Simulation summary

B1 zirconium nitride, (001) surface, slab thickness = 20.5 Å; PET-OMat-S (machine-learned potential); specific surface energy 1.17 J/m²
Nb2WMo2 [R-3m], (10-11) surface, slab thickness = 11.3 Å; r²SCAN+rVV10 (remark: doubtful: it includes the strain energy of another functional's geometry); specific surface energy 3.50 J/m²
LiIn2 [P-3m1], (0001) surface, 21.7 Å film; PET-OMat-S (machine-learned potential); specific surface energy 0.63 J/m²
orthorhombic BaI2 [Pnma], (001) surface, 16.3 Å film; SevenNet-0+D3(BJ) (machine-learned potential); specific surface energy 0.25 J/m²
CdPdO2 [Pmna], (110) surface, slab thickness = 7.0 Å; DFT-PBE; specific surface energy 0.86 J/m²
Ta2O5 [Cmmm], (110) surface, 11.1 Å film; DFT-PBE (remark: doubtful: it includes the strain energy of another functional's geometry); specific surface energy 0.59 J/m²
Ru2Al3 [I4/mmm], (001) surface, slab thickness = 7.1 Å; DFT-r2SCAN; specific surface energy 1.46 J/m²
Fe2PtNi [Pmmm], (110) surface, slab thickness = 6.3 Å; EAM (force field); specific surface energy 2.13 J/m²
AgPb [Pm-3m], (110) surface, slab thickness = 15.5 Å; DFT-r2SCAN (remark: doubtful: it includes the strain energy of another functional's geometry); specific surface energy 0.49 J/m²
Mn2NiZn [P4/mmm], (110) surface, slab thickness = 4.1 Å; SevenNet-0 (machine-learned potential); specific surface energy 1.48 J/m²
Fe3Co2 [R-3m], (0001) surface, 4.1 Å film; DFT-PBE; specific surface energy 2.51 J/m²
ordered Mg0.5Zn0.5O [Cm], (010) surface, slab thickness = 8.2 Å; rigid-ion Morse (force field); specific surface energy 1.27 J/m²
La2Ni2I [P-6m2], (11-20) surface, slab thickness = 4.1 Å; DFT (LDA); specific surface energy 1.14 J/m²
indium [R-3m], (10-11) surface, slab thickness = 14.4 Å; DFT-PBE; specific surface energy 0.30 J/m² [measured: In (I4/mmm): mean surface energy 0.63 J/m² (generally measured just below melting point)]
Ag2CuSn [Pmn2_1], (100) surface, slab thickness = 4.6 Å; PET-OMat-S (machine-learned potential); specific surface energy 0.61 J/m²
Ge2Sc2Se2Te3 [Cm], (010) surface, slab thickness = 5.7 Å; DFT-PBEsol; specific surface energy 0.21 J/m²
CrPAs [C2/m], (100) surface, slab thickness = 7.3 Å; SevenNet-0 (machine-learned potential); specific surface energy 1.02 J/m²
WMo2 [Cmmm], (010) surface, slab thickness = 19.8 Å; DFT (LDA); specific surface energy 3.44 J/m²
B2 cesium hydride, (110) surface, slab thickness = 5.4 Å; PBE+D3(BJ) (remark: doubtful: it includes the strain energy of another functional's geometry); specific surface energy 0.23 J/m²
WMo [Imma], (001) surface, 8.9 Å film; PET-OMat-S (machine-learned potential); specific surface energy 2.99 J/m²
VNbN2 [P3m1], (11-20) surface, 7.8 Å film; PET-OMat-S (machine-learned potential); specific surface energy 1.26 J/m²
GaAlNAs [R3m], (11-20) surface, slab thickness = 7.2 Å; DFT-PBE; specific surface energy 0.22 J/m²
ZrSiC2 [P3m1], (11-20) surface, slab thickness = 6.6 Å; r²SCAN+SOC (remark: doubtful: it includes the strain energy of another functional's geometry); specific surface energy 1.39 J/m²
yttrium orthoaluminate [R-3c], (11-20) surface, slab thickness = 10.6 Å; DFT-PBE; specific surface energy 1.22 J/m²
nickel monosilicide [Pmmn], (010) surface, slab thickness = 9.9 Å; WC (remark: doubtful: it includes the strain energy of another functional's geometry); specific surface energy 1.86 J/m²
magnesium phosphide [Pn-3m], (111) surface, slab thickness = 13.8 Å; DFT-PBEsol; specific surface energy 0.45 J/m²
MoReS2Te2 [Imm2], (110) surface, 15.3 Å film; rev-vdW-DF2 (remark: doubtful: it includes the strain energy of another functional's geometry); specific surface energy 0.68 J/m²
TiVC2 [P4/mmm], (110) surface, slab thickness = 12.6 Å; SevenNet-l3i5 (machine-learned potential); specific surface energy 1.58 J/m²
magnesium silicon nitride [R-3m], (10-10) surface, slab thickness = 6.5 Å; DFT-PBEsol; specific surface energy 3.52 J/m²
thortveitite-type indium germanate, (110) surface, slab thickness = 10.6 Å; SevenNet-0 (machine-learned potential); specific surface energy 0.73 J/m²
PbSnSSe [R3m], (11-20) surface, 4.2 Å film; DFT-PBEsol; specific surface energy 0.23 J/m²
hexagonal tungsten(VI) oxide [P6/mmm], (11-20) surface, slab thickness = 4.9 Å; DFT-PBE (remark: doubtful: it includes the strain energy of another functional's geometry); specific surface energy 1.84 J/m²